We ran PET-OMAD-S (machine-learned potential) on Ag2CuAsTe4 in I-4 and found that its lowest optical phonon frequency at Γ (imaginary shown as negative) is 21.92 cm^-1.